Simulation summary

RPBE run on C diffusion along the Σ9 (221)[1-10] symmetric tilt grain boundary in fcc Ag (remark: the same calculation in r2SCAN missed its lab check) finished: E_segr vs the solute in its ground-state site in bulk Ag (<0 = bound) = -0.12 eV